Computed values

PdAl [#198], complex of a vacancy on the aluminum sublattice and an interstitial oxygen atom (V(Al)–O(i)) by PBEsol + defect scattering theory (remark: not checked against measurements; only metastable, as the same atoms are lower as a pair) => specific residual resistivity (dilute limit) 71.3 μΩ cm per at.%
AuAl [#11], complex of a vacancy on the aluminum sublattice and an interstitial oxygen atom (V(Al)–O(i)), V_Al on 2e, nearest neighbor of the site Au at 2.59 Å, monoclinic β = 92° by PBEsol + defect scattering theory (remark: not checked against measurements; only metastable, as the same atoms are lower as a pair) => average residual resistivity per at.% over crystal directions, dilute limit 27.4 μΩ cm per at.%
Al4Ca [#139], complex of a vacancy on the calcium sublattice and an interstitial nitrogen atom (V(Ca)–N(i)) by PBEsol + defect scattering theory (remark: not checked against measurements; probably only metastable against splitting into two defects) => average residual resistivity per at.% over crystal directions, dilute limit 34.8 μΩ cm per at.%
Ru2Al3 [#139], C at a vacancy of Al near Al on Ru's site by PBEsol + defect scattering theory (remark: not checked against measurements) => average residual resistivity per at.% over crystal directions, dilute limit 46.4 μΩ cm per at.%
Cu2Al3 [#164], interstitial carbon atom (C(i)), after kicking one copper atom out of its site by r²SCAN + defect scattering theory (remark: not checked against measurements; less reliable, as a host atom has left its site) => average residual resistivity per at.% over crystal directions, dilute limit 39.4 μΩ cm per at.%, residual resistivity increase per at.% of defects along [100], dilute limit 35.2 μΩ cm per at.%, Δρ_0,c per at.% in the dilute limit 47.8 μΩ cm per at.%
ZrSi2 [#63], off-center F on the Si site, 4c Si position, closest atom Si at 2.60 Å by r²SCAN + defect scattering theory (remark: not checked against measurements; another form may be the real one) => residual resistivity increase per at.% of defects along [100], dilute limit 23.5 μΩ cm per at.%
TiSi2 [#63], interstitial oxygen atom (O(i)) by LAK + defect scattering theory (remark: not checked against measurements) => average residual resistivity per at.% over crystal directions, dilute limit 33.2 μΩ cm per at.%
Al3Li [Pm-3m], interstitial O next to a vacancy of Li by r²SCAN + defect scattering theory (remark: not checked against measurements; probably only metastable against splitting into two defects) => specific residual resistivity (dilute limit) 7.58 μΩ cm per at.%
Zr4Al3 [#191], complex of a vacancy on the zirconium sublattice and an interstitial nitrogen atom (V(Zr)–N(i)), vacancy on Zr Wyckoff site 2d by LAK + defect scattering theory (remark: not checked against measurements; probably only metastable against splitting into two defects) => average residual resistivity per at.% over crystal directions, dilute limit 70.4 μΩ cm per at.%
Ni2Al3 [#164], interstitial oxygen atom (O(i)), after kicking one nickel atom out of its site by PBEsol + defect scattering theory (remark: not checked against measurements; less reliable, as a host atom has left its site) => average residual resistivity per at.% over crystal directions, dilute limit 29.3 μΩ cm per at.%
CoSi2 [#225], single additional Zn atom, on a Co site, having kicked out the Co atom by RPBE + defect scattering theory (remark: not checked against measurements; less reliable, as a host atom has left its site) => specific residual resistivity (dilute limit) 13.7 μΩ cm per at.%
OsSi [#221], complex of a vacancy on the silicon sublattice and an interstitial nitrogen atom (V(Si)–N(i)) by r²SCAN + defect scattering theory (remark: not checked against measurements; spin-orbit coupling would change it) => specific residual resistivity (dilute limit) 17.7 μΩ cm per at.%
Ni5Al3 [Cmmm], O at a vacancy of Ni near Ni on Al's site, replacing one 2b Al atom, with the a axis shorter than b by RPBE + defect scattering theory (remark: not checked against measurements; probably only metastable against splitting into two defects; another form has nearly the same energy; it's magnetic in only some functionals) => average residual resistivity per at.% over crystal directions, dilute limit 40.8 μΩ cm per at.%
Al2Ti [#65], complex of a vacancy on the aluminum sublattice and an interstitial nitrogen atom (V(Al)–N(i)), V_Al on the 2b site, cell setting with a < b by PBEsol + defect scattering theory (remark: not checked against measurements) => average residual resistivity per at.% over crystal directions, dilute limit 23.0 μΩ cm per at.%
Al3Hf [#139], complex of a vacancy on the hafnium sublattice and an interstitial carbon atom (V(Hf)–C(i)), TiAl3 prototype, Pearson symbol tI8 by RPBE + defect scattering theory (remark: not checked against measurements; probably only metastable against splitting into two defects) => average residual resistivity per at.% over crystal directions, dilute limit 32.2 μΩ cm per at.%
HfSi [Pnma], interstitial O next to a vacancy of Hf by r²SCAN + defect scattering theory (remark: not checked against measurements; only the initial slope, as a whole at.% may add far less; spin-orbit coupling would change it) => average residual resistivity per at.% over crystal directions, dilute limit 116 μΩ cm per at.%, residual resistivity increase per at.% of defects along [100], dilute limit 120 μΩ cm per at.%, residual resistivity increase per at.% of defects along [010], dilute limit 105 μΩ cm per at.%, Δρ_0,c per at.% in the dilute limit 124 μΩ cm per at.%